Calculated properties

DD-RSH-CAM predicts that La on Zn's site in Zn4SeS3 in P-43m (an ordered alloy) has a distance from the La atom to its nearest neighbour, S (charge +1) of 2.69 Å, a displacement of the La atom from the lattice site (charge +1) of 0.40 Å, a distance from the La atom to its nearest neighbour, S (charge -1) of 2.67 Å and a displacement of the La atom from the lattice site (charge -1) of 0.26 Å.
ωB97X-D3(BJ) predicts that the gas-phase formation of In(CH3)2Cl and Ti(CH3)Cl3 from In(CH3)3 and TiCl4 via ligand exchange has a transition-state entropy at 298 K and 1 bar (relative to the separated reactants, singlet path) of -183.1 J/(mol K) and a zero-point contribution to the transition-state enthalpy (relative to the separated reactants, singlet path) of 5.6 kJ/mol.
RPBE on r2SCAN+rVV10 geometries gives a shorted capacitor of monoclinic (P21/c) Hf0.5Zr0.5O2 (001) between O-ended RuO2(100) electrodes (8 cation planes thick, ordered alloy, clamped to the polar phase's lattice, twofold axis a along the polar phase's long axis, rutile RuO2 strained to fit the film, abrupt single-domain model) (remark: not checked against measurements) an out-of-plane electric field in the film (magnitude) of 0.0 MV/cm.
r2SCAN molecular dynamics gives the recoil ejection of SiF2 from the surface of α-quartz SiO2(0001) with 9.7 F per nm² (kick along the outward normal to the group SiF2 as a whole, which has 2 Si-O bonds to the surface and whose Si lies 1.29 Å below the highest atom, 1.44 nm² cell at 0 K, one trajectory after a recoil of 17.83 eV, the departing fragment being the kicked atoms with any ligands that hung on them, less any that have broken away) (remark: may be off, as the trajectory didn't conserve energy well) a kinetic energy of the departing fragment along the normal (at 7.5 fs) of 15.13 eV, a kinetic energy of the departing fragment along the normal (at 16.46 fs) of 10.20 eV, a kinetic energy of the departing fragment along the normal (at 26.15 fs) of 5.85 eV, a kinetic energy of the departing fragment along the normal (at 42.21 fs) of 1.57 eV, a kinetic energy of the departing fragment along the normal (at 79.44 fs) of 0.30 eV and a kinetic energy of the departing fragment along the normal (at 157.06 fs) of 0.12 eV.
r2SCAN on HSE06 geometries gives the Al_B–B_N center in h-BN in P63/mmc, #194 (at the measured lattice, charge -1, spin 1/2, about Cs symmetry, nucleus: B with 2 N at 1.46 Å and 1 B at 1.62 Å, 1.62 Å from the atom with the most spin, mean of 2 alike) (remark: in a test radical the isotropic part was over 25% off the all-electron value) an isotropic ¹¹B hyperfine coupling a of -20.6 MHz and an axial ¹¹B hyperfine coupling b (A∥ = a + 2b) of 4.44 MHz.
r2SCAN+rVV10 gives the reaction C3H8(g) → CH(CH3)2* + H* (dissociative adsorption; CH(CH3)2 goes to the Al atom and H to the N atom) at two bonded surface atoms (bare Al and bare N) on clean AlN(11-20) slab (cell area 1.07 nm²) (remark: charges from the smooth valence density) a total Bader charge of the atoms that came from the gas (at the transition state) of -0.24 e and a total Bader charge of the atoms that came from the gas (with the products adsorbed) of -0.35 e.
HSE06 gives the As_N–Mn_Ga center in GaN (charge -1, spin 5/2, about C3v symmetry, nucleus: Ga with 3 N at 1.94 to 1.95 Å and 1 As at 2.25 Å, 3.84 Å from the atom with the most spin, mean of 3 alike) a quadrupole coupling eQVzz/h of ⁶⁹Ga of -4.76 MHz, a field-gradient asymmetry η of 0.29, a net spin on the atom (in its Voronoi cell) of 0.015 electrons, a net s spin on the atom (in its PAW sphere) of 0.003 electrons, a net p spin on the atom (in its PAW sphere) of 0.005 electrons and a net d spin on the atom (in its PAW sphere) of 0.002 electrons.
PBEsol gives the band of the Si-O stretch of O bonded to three La and Si (mixed with the rock of CH3 bonded to Si; skeletal bend at La bonded to six O; the lower in wavenumber of 2 such; one mode per cell) at the reacting site after the step SiMe3(NMe2) → SiMe3* + NMe2* on clean h-La2O3(0001) surface (1.2 nm² surface cell) (remark: such values missed their lab check in r2SCAN+rVV10; the product may have lower forms) a harmonic wavenumber of 776 cm-1.
HSE06 gives the Ga_Mg–Sc_Mg center in MgO (charge -1, spin 1/2, about C2v symmetry, nucleus: O with 5 Mg at 1.96 to 2.15 Å, 3.64 Å from the atom with the most spin, mean of 2 alike) an isotropic ¹⁷O hyperfine coupling a of -21.7 MHz, an axial ¹⁷O hyperfine coupling b (A∥ = a + 2b) of -2.76 MHz, a quadrupole coupling eQVzz/h of ¹⁷O of 1.17 MHz, a field-gradient asymmetry η of 0.10, a net spin on the atom (in its Voronoi cell) of 0.017 electrons and a net s spin on the atom (in its PAW sphere) of 0.002 electrons.
detailed balance with unit sticking on rev-vdW-DF2 gives Al(N(CH3)2)I2 adsorbed on Al/Cu-terminated η2-CuAl(001) (axes b < c < a) (remark: this method missed its lab check on binding energies) a log10 of the desorption rate constant in s⁻¹ (200 °C) of -10.2, a log10 of the desorption rate constant in s⁻¹ (300 °C) of -5.2 and a log10 of the desorption rate constant in s⁻¹ (400 °C) of -1.7.
PBEsol ΔSCF on r2SCAN+rVV10 geometries gives a surface Co atom (bonded to 9 Co, and to C and Co of the adsorbate; level with the adsorbate-free surface's top heavy atom; one of 2 alike) beside intact adsorbed CoCp(CO)2 on bare (0001)-oriented cobalt surface (adsorbed at an areal density of 1.19/nm²) (remark: its lab check passed, but had no case like this; its calibration, in a metal, may not carry over; about the mean of a spin-split line) a core-level Co 2p3/2 binding energy (from the Fermi level, calibrated to one measured line) of 778.29 eV.
HSE06 predicts that the chlorine-on-oxygen substitutional defect in InGaZnO4 (amorphous, low density, 4.75 g/cm³) (oxygen site, original nearest neighbors: Ga 1.83 Å, Zn 2.00 Å, In 2.06 Å) (remark: a learned potential made the glass; not checked against measurements; one site in one model) has a Fermi level, counted upwards from the conduction band minimum, at which the ion takes two electrons and parts into a neutral O vacancy and a distant ion (charge +1) of 0.01 eV.
transition-state theory on HSE06//r2SCAN+rVV10 with r2SCAN+rVV10's prefactor gives an adsorbed Ga monomer on fully Cl-capped Si(111) (one Cl per topmost Si) (remark: the same calculation in r2SCAN+rVV10 missed its lab check on barriers; the program warned about an electronic state; may depend on the cell and k-mesh; only a scale, as the barrier is under 3 kT) a rate per path of hopping in the easiest direction (400 °C) of 1.7e+11 s⁻¹.
HSE06 predicts that an I_S center in B1 PbS (μi = μi(pure element) for every species) (remark: not checked against measurements) has a formation energy with Fermi level in mid gap of 0.56 eV, a most stable charge with Fermi level in mid gap of 1 e and a formation energy with Fermi level at valence band top (charge +1) of 0.16 eV.
optB88-vdW//rev-vdW-DF2 predicts that the reaction MoOCl4* → MoOCl3* + Cl* on Mo(110) precovered with 8.0 Cl per nm² (1.12 nm² cell) (remark: the same calculation in rev-vdW-DF2 missed its lab check on clean surfaces' barriers; the layer rearranges into a higher form than its reference, and a lower one may exist; only an estimate, as no saddle converged) has a reverse activation barrier from the separately adsorbed products of 0.44 eV.
r2SCAN+rVV10 predicts that a neutral Zn atom on In's site in adsorbate-free InAs(001)-β2(2×4) (2.96 nm² supercell) (remark: this method missed its lab check; a carrier lies partly on the slab's underside; may include the trapping of the dopant's carrier) has a segregation energy from the sixth atomic layer to the second atomic layer (a fourfold site) (negative if favourable) of 0.21 eV, a segregation energy from the sixth atomic layer to the second atomic layer (a threefold site) (negative if favourable) of -0.18 eV and a segregation energy from the sixth atomic layer to the fourth atomic layer (negative if favourable) of -0.11 eV.
DD-PBE0 on HSE06 geometries predicts that the N_O–V_Al center in θ-Al2O3 (charge -3, spin 1/2, on the Al site with 4 O at a mean 1.77 Å and the O site with 3 Al at a mean 1.83 Å, about Cs symmetry, nucleus: Al with 6 O at 1.84 to 1.97 Å, part of the defect, 3.87 Å from the atom with the most spin) has a quadrupole coupling eQVzz/h of ²⁷Al of 5.15 MHz and a net spin on the atom (in its Voronoi cell) of 0.000 electrons.
HSE06+D3(BJ) predicts that an S vacancy with added N near the interface of amorphous HfO2 on monolayer MoS2 (1.5 Å inside the MoS2 monolayer, measured from interface 1) (remark: one site in one model) has a net spin moment (charge state +1) of 0.00 μB, a length of the N atom's shortest bond, to Mo (charge state +1) of 1.963 Å and an intrinsic atomic orbital (IAO) charge of the N atom (charge state +1) of -0.57 e.
r2SCAN gives the V_Si–H_i center in 4H-SiC (global-minimum configuration found for each charge state) (remark: not checked against measurements) a relaxation volume (charge 0) of 3.8 Å³, a slope of the formation energy with tensile biaxial strain in the (001) plane (charge 0) of -78 meV/%, a slope of the formation energy with tensile strain under uniaxial stress along [100] (charge 0, minimum over orientations) of -48 meV/% and a slope of the formation energy with tensile strain under uniaxial stress along [100] (charge 0, maximum over orientations) of -23 meV/%.
r2SCAN predicts that Co at the coincidence interface of Ir(111) with β-Si3N4(0001) (most stable site, one solute atom per 1.60 nm², matched at 25:3 surface cells, rotated by 30°, Si3N4 strained by 3.2% and 3.2%) (remark: an idealized interface, with no sites tried inside the Si3N4) has a shortest Co-Ir distance from the solute of 2.54 Å, a shortest Co-N distance from the solute of 3.16 Å, a shortest Co-Si distance from the solute of 3.51 Å, a Bader charge of the Co solute of 0.61 e, a Hirshfeld magnetic moment of the Co solute of 2.06 μB and a Voronoi volume of the Co solute of 15.9 Å³.
LDA gives Co at the Σ3 (111)[1-10] symmetric tilt grain boundary (coherent twin) in fcc Ir (substituting for Ir, 5.21 solute atoms per nm²) a magnetic moment of the Co solute of 1.02 μB.
r2SCAN gives a Hg_Sn center in rutile SnO2 (M_tot = 1 μ_B at q = +1, M_tot = 2 μ_B at q = 0) (remark: one charge would lose its carrier to a band; such values missed their lab check) an effective phonon energy (charge +1, along the +1/0 configuration coordinate) of 39 meV, a relaxation energy (charge 0, from the geometry of charge +1) of 0.75 eV, a Huang Rhys factor (charge 0, from the geometry of charge +1) of 14, an effective phonon energy (charge 0, along the +1/0 configuration coordinate) of 43 meV and an emission width at 0 K (electron capture at charge +1) of 0.51 eV.
rev-vdW-DF2//r2SCAN+rVV10 gives the ligand transfer F* + Al(CH3)2(OCH3) → OCH3* + AlF(CH3)2, which hands OCH3 to a top Zn atom (originally bonded to 4 F and 1 O) on fluorinated (10-10) facet of wurtzite-phase ZnO carrying 11.9 F per square nanometre (1.34 nm² supercell) (remark: not checked against measurements; other bonds change too; the surface is metastable, as it has a lower form) a reaction energy (from the separated reactants to the separated products) of -0.67 eV, a reaction energy (from the separated reactants to the adsorbed products, before desorption) of -2.04 eV and a desorption energy of the gaseous product of 1.37 eV.
r2SCAN-D4//ωB97X-D3(BJ) predicts that the post-reactive complex for SnHCl3 + AlH3 → SnH2Cl2 + AlH2Cl (ligand exchange, gas phase) (calculated as a singlet) (remark: not checked against measurements) has an enthalpy at 298 K relative to the separated reactants of -149.5 kJ/mol.
r2SCAN on HSE06 geometries gives a Ni_Si center in zinc-blende SiGe in F-43m, #216 (an ordered alloy, charge +1, spin 1/2, about C3v symmetry, nucleus: Ni with 4 Ge at 2.31 to 2.35 Å, part of the defect and with the most spin) (remark: not checked against measurements; sensitive to the k-mesh; rough, as it's sensitive to the k-mesh) a quadrupole coupling eQVzz/h of ⁶¹Ni of -20.6 MHz.
r2SCAN predicts that sulfur trapped by the carbon vacancy in cubic TiC in Fm-3m, #225 (remark: not checked against measurements; the lowest interstitial has a host atom off its site, which may take a high barrier to reach; in the undisturbed crystal it would dissolve less, bind to vacancies much more strongly and perhaps move faster) has a log10 of the vacancies per host atom needed to trap half of the S (100 °C) of -55.7, a log10 of the vacancies per host atom needed to trap half of the S (400 °C) of -30.3 and a log10 of the vacancies per host atom needed to trap half of the S (800 °C) of -18.5.
LAK ΔSCF on r2SCAN geometries predicts that an O atom (of a hydroxyl; neighbours In at 2.17 Å (which has 4 O), In at 2.19 Å (6 O); H at 0.975 Å; 0.97 Å from the defect) at interstitial H (charge -1; as a hydroxyl; nearest metals In at 2.5 Å, In at 2.6 Å, In at 2.7 Å, In at 2.9 Å and In at 3.0 Å) in amorphous In2O3 (remark: a learned potential made the glass; it may ionize in a larger cell; metals trap two of the electrons, and in HSE06 such forms are almost never as stable as charge +1; without the cell's charged background, about 0.2 eV higher per unit of positive charge) has a core-level O 1s binding-energy shift (relative to its element's mean in the defect-free film) of 1.53 eV.
r2SCAN gives Te on As's site next to a vacancy of As in zinc-blende GaAs in F-43m (net spin 1 μB at charge +1 and 0 μB at charge 0) (remark: one charge is never the lowest (negative U); one vibration describes it poorly; such values missed their lab check) an effective phonon energy (charge +1, along the +1/0 configuration coordinate) of 8 meV, a Huang Rhys factor (charge 0, from the geometry of charge +1) of 37, an effective phonon energy (charge 0, along the +1/0 configuration coordinate) of 11 meV and an emission width at 0 K (electron capture at charge +1) of 0.06 eV.
ωB97M-V//ωB97X-D3(BJ) gives the gas-phase dissociative electron attachment e⁻ + YH(tBu)2 → YH(tBu) + tBu⁻ (remark: not checked against measurements) a thermochemical threshold energy at 0 K of 2.68 eV.
r2SCAN on HSE06 geometries gives a Mn_In center in InP (charge -1, spin 5/2, about Td symmetry, nucleus: In with 4 P at 2.55 to 2.56 Å, 8.35 Å from the atom with the most spin, mean of 12 alike) a net spin on the atom (in its Voronoi cell) of 0.001 electrons.
r2SCAN predicts that an O atom (bonded to 3 Ga; 3.99 Å from the defect) at interstitial H (charge -1; as a hydroxyl; nearest metals Ga at 2.4 Å, Ga at 2.6 Å, Ga at 2.7 Å, Ga at 2.7 Å and Ga at 2.8 Å) in a-In-Ga-O (cation ratio In:Ga = 1:5) (remark: not checked against measurements; a learned potential made the glass; metals trap two of the electrons, and in HSE06 such forms are almost never as stable as charge +1; without the cell's charged background, about 0.2 eV higher per unit of positive charge; with the core hole its sign may differ) has an initial-state O 1s binding-energy shift (relative to its element's mean in the defect-free film) of 0.22 eV and an initial-state O 1s binding-energy shift (relative to the same atom without the defect) of 0.17 eV.
r2SCAN gives the bcc Mo(001) / Cu-terminated θ-CuAl2(001) junction (listed from the bottom up, matched at 4:1 surface cells, strained by up to 2.5%, each crystal's close-packed rows turned from the last one's by 45°) (remark: an idealized interface; a layer is distorted or partly rebuilt; a lower structure may exist) a shortest Mo-Al distance (between the lower Mo and the upper CuAl2) of 2.66 Å and a shortest Mo-Cu distance (between the lower Mo and the upper CuAl2) of 2.65 Å.